First-principles data

r2SCAN + SOC gives MnRh3 (Pm-3m) an orbital moment per Mn atom (M ∥ c) of 0.020 μB, an orbital moment per Rh atom (M ∥ c) of -0.008 μB, an orbital moment μ$_{L}$ of Mn with magnetisation parallel to [110] of 0.023 μB and an orbital moment μ$_{L}$ of Rh with magnetisation parallel to [110] of 0.000 μB.

DFT (r2SCAN) gives monoclinic CoPd$_{2}$Te$_{4}$ (C2/m) an elastic constant C$_{22}$ of 119 GPa.

r2SCAN shifted to the HSE06 gap gives rhombohedral TlMg(SO$_{4}$)$_{2}$ (R-3) a real part of the complex refractive index at 589 nm of 0.81.

DFT (r2SCAN) predicts that the 193Ir Mössbauer spectrum of Ca2RhIrZn (Imm2) has a Mössbauer quadrupole splitting of iridium of 3.59 mm/s, an electric field gradient V$_{zz}$ at Ir of 20.6 ×10²¹ V/m² and a η of the EFG at Ir of 0.91.

DFT (r2SCAN) gives orthorhombic TiCoNiPt (Pmmm) a η of the EFG at Ni of 0.00.

r2SCAN with HSE06 band edges gives a Ni dopant on a Ca site (Ni$_\text{Ca}$) in orthorhombic calcium silicon nitride (8c site (0.24, 0.51, 0.57)) (remark: further charges may be stable) an E$_{CBM}$ - E(−2/−4) of 0.09 eV.

DFT (r2SCAN) predicts that L11 PtAg has an electric field gradient V$_{zz}$ at Pt of -2.58 ×10²¹ V/m² and a η of the EFG at Pt of 0.00.

r2SCAN+rVV10 predicts that the 189Os Mössbauer spectrum of K2OsO2Br4 (I4/mmm) has an Os Mössbauer quadrupole coupling constant e²qQ of -54.31 mm/s, an electric field gradient V$_{zz}$ at Os of -76.3 ×10²¹ V/m² and a η of the EFG at Os of 0.00.

r2SCAN+rVV10 gives tetragonal TaAs(001) grown on orthorhombic GeS(100) (remark: this method failed a lab check: work of separation) a work of interfacial separation of 0.70 J/m².

r2SCAN+rVV10 gives triclinic CsAuBr2Cl6 (P1, no. 1) an Au quadrupolar coupling constant C$_{Q}$ (absolute value) of 29.5 MHz and a position of the highest-frequency peak in the gold NQR spectrum of 15.8 MHz.

r2SCAN+rVV10 with HSE06 band edges gives a vanadium self-interstitial in α-vanadium pentoxide (Pmmn) (at the allowed chemical potentials that minimize its formation energy) a defect formation energy at mid-gap of -0.16 eV.

r2SCAN+rVV10 shifted to the HSE06 gap predicts that triclinic C$_{12}$H$_{12}$FNO$_{3}$ (P-1) has a V-number of 9.9.

DFT (r2SCAN) gives an a-Al$_{0.9}$Si$_{0.1}$O$_{1.55}$/SiGe gate stack (remark: a learned potential made the glass; this method failed its lab check) an insulator density of 2.859 g/cm^3 and an optical permittivity of the dielectric of 2.587.

r2SCAN+rVV10 with HSE06 band edges gives Pnnm FeSe2(010) on C2/m ZnV2O6(001) a valence-band offset (film minus the substrate) of 2.42 eV and a conduction-band offset (film minus the substrate) of 0.41 eV.

DFT (r2SCAN) predicts that monoclinic CuBSe$_{2}$ (C2/m) (T/K = 600) has a phonon frequency at which cumulative κ$_{lat}$ reaches 90% of the total of 193 1/cm.

DFT (r2SCAN) predicts that monoclinic SrFeN$_{2}$ (P2$_{1}$/c) has a Fe–N nearest-neighbor distance of 1.78 Å and a Sr–N nearest-neighbor distance of 2.55 Å.

HSE06 + SOC predicts that holes in the valence band of monoclinic Sr$_{2}$AuP (P2$_{1}$/m) has a Seebeck coefficient α for a doping density of 1e+18/cm³ at 900 K of 684 μV/K, a Seebeck coefficient α for a doping density of 1e+19/cm³ at 900 K of 552 μV/K, a Seebeck coefficient α for a doping density of 1e+20/cm³ at 900 K of 357 μV/K and a Seebeck coefficient α for a doping density of 1e+21/cm³ at 900 K of 174 μV/K.

DFT (r2SCAN) gives Ir-193 Mossbauer data on tetragonal Hf$_{2}$Ni$_{2}$Ir$_{4}$B (I4/mmm) a Mössbauer quadrupole splitting of iridium of 2.32 mm/s, an electric field gradient V$_{zz}$ at Ir of 14.3 ×10²¹ V/m² and a η of the EFG at Ir of 0.58.

r2SCAN with HSE06 band edges gives a F dopant on an O site (F$_\text{O}$) in tetragonal double perovskite barium yttrium tantalate (8h site at (0.24, 0.29, 0)) (remark: further charges may be stable) a relaxation energy for hole capture in charge state 0 of 0.67 eV, an average phonon energy ⟨ħω⟩ for hole trapping at a defect of charge 0 of 84 meV, a lower-bound Huang-Rhys factor for capture of a hole by the defect with charge 0 of 8.0, a ΔE$_{b}$ (classical, nonradiative hole capture, q = 0) of 6.63 eV and a PL peak position for radiative hole capture by the 0 charge state of 4.21 eV.

DFT (r2SCAN) gives tetragonal SrNiN (P4$_{2}$/mmc) a mean atomic volume of 17 Å3/atom.

HSE06 + SOC gives n-type carriers in hexagonal gallium(III) sulfide a Seebeck coefficient α for a doping density of 1e+18/cm³ at room temperature of -331 μV/K and a Seebeck coefficient α for a doping density of 1e+19/cm³ at room temperature of -150 μV/K.

r2SCAN with HSE06 band edges predicts that Al on Si's site in RbAlSiO4 (Pna21) (in the growth that favours it most) (remark: further charges may be stable) has a defect formation energy at mid-gap of 0.33 eV.

r2SCAN + SOC predicts that rhombohedral NiCrTe$_{3}$ (R-3) has an orbital moment per Ni atom (M ∥ c) of 0.043 μB, an orbital moment per Cr atom (M ∥ c) of 0.016 μB, an orbital moment per Te atom (M ∥ c) of 0.022 μB, an orbital magnetic moment of chromium with spins along the a axis of 0.016 μB and an orbital magnetic moment of tellurium with spins along the a axis of 0.017 μB.

r2SCAN with hybrid band edges gives an a-Nb$_{0.9}$Si$_{0.1}$O$_{2.45}$/ML MoSe$_{2}$ gate stack (remark: a learned potential made the glass; this method failed its lab check) a CBO (insulator relative to the semiconductor) of -0.124 eV.